formula; space group; theory; result
LaBiSe3; P21/m; r2SCAN+rVV10; "per-axis rms displacement of La atoms from equilibrium at 0 K 0.038 Å; per-axis rms displacement of Bi atoms from equilibrium at 0 K 0.037 Å; per-axis rms displacement of Se atoms from equilibrium at 0 K 0.045 Å"
orthorhombic ordered Ba0.5Ca0.5Ga2O4; Imm2; DFT-r2SCAN; "per-axis rms displacement of Ba atoms from equilibrium at 0 K 0.040 Å; per-axis rms displacement of Ca atoms from equilibrium at 0 K 0.049 Å; per-axis rms displacement of Ga atoms from equilibrium at 0 K 0.038 Å; per-axis rms displacement of O atoms from equilibrium at 0 K 0.060 Å"
TiGe2; P6222; DFT-r2SCAN; "per-axis rms displacement of Ti atoms from equilibrium at 0 K 0.041 Å; per-axis rms displacement of Ge atoms from equilibrium at 0 K 0.041 Å"
tetragonal Mg2MoO4; P4_122; r2SCAN+U; "per-axis rms displacement of Mg atoms from equilibrium at 0 K 0.049 Å; per-axis rms displacement of Mo atoms from equilibrium at 0 K 0.032 Å; per-axis rms displacement of O atoms from equilibrium at 0 K 0.053 Å"
tetragonal ordered In0.5Ga0.5N; I-42d; DFT-r2SCAN; "per-axis rms displacement of In atoms from equilibrium at 0 K 0.034 Å; per-axis rms displacement of Ga atoms from equilibrium at 0 K 0.036 Å; per-axis rms displacement of N atoms from equilibrium at 0 K 0.050 Å"
monoclinic Ca2Mn2O2SeS; Cm; DFT-r2SCAN; "per-axis rms displacement of Ca atoms from equilibrium at 0 K 0.051 Å; per-axis rms displacement of Mn atoms from equilibrium at 0 K 0.049 Å; per-axis rms displacement of O atoms from equilibrium at 0 K 0.059 Å; per-axis rms displacement of Se atoms from equilibrium at 0 K 0.044 Å; per-axis rms displacement of S atoms from equilibrium at 0 K 0.054 Å"
2H-cesium nickel fluoride; -; r2SCAN+U; "per-axis rms displacement of Cs atoms from equilibrium at 0 K 0.050 Å; per-axis rms displacement of Ni atoms from equilibrium at 0 K 0.046 Å; per-axis rms displacement of F atoms from equilibrium at 0 K 0.066 Å"
monoclinic Cs2GeS4; C2/m; r2SCAN+rVV10; "per-axis rms displacement of Cs atoms from equilibrium at 0 K 0.050 Å; per-axis rms displacement of Ge atoms from equilibrium at 0 K 0.046 Å; per-axis rms displacement of S atoms from equilibrium at 0 K 0.061 Å"
monoclinic NbSe2Br2; C2/m; r2SCAN+rVV10; "per-axis rms displacement of Nb atoms from equilibrium at 0 K 0.035 Å; per-axis rms displacement of Se atoms from equilibrium at 0 K 0.045 Å; per-axis rms displacement of Br atoms from equilibrium at 0 K 0.045 Å"
tetragonal lithium hexafluorostannate; P4_2/mnm; DFT-r2SCAN; "per-axis rms displacement of Li atoms from equilibrium at 0 K 0.089 Å; per-axis rms displacement of Sn atoms from equilibrium at 0 K 0.035 Å; per-axis rms displacement of F atoms from equilibrium at 0 K 0.064 Å"
monoclinic Mn2(SO4)(OH)2; C2/c; r2SCAN+U; "per-axis rms displacement of Mn atoms from equilibrium at 0 K 0.047 Å; per-axis rms displacement of H atoms from equilibrium at 0 K 0.134 Å; per-axis rms displacement of S atoms from equilibrium at 0 K 0.043 Å; per-axis rms displacement of O atoms from equilibrium at 0 K 0.062 Å"
NaVSe2; R-3m; DFT-r2SCAN; "per-axis rms displacement of Na atoms from equilibrium at 0 K 0.071 Å; per-axis rms displacement of V atoms from equilibrium at 0 K 0.048 Å; per-axis rms displacement of Se atoms from equilibrium at 0 K 0.043 Å"